Crystal	Space group	System	Method	Remark	E_form [eV]
Ti5CuSb2	C2/c	neutral Sb-on-Cu antisite, 32-atom cell, from the pure elements	r2SCAN+D3(BJ)+SOC	doubtful: it includes the strain energy of another functional's geometry	-1.85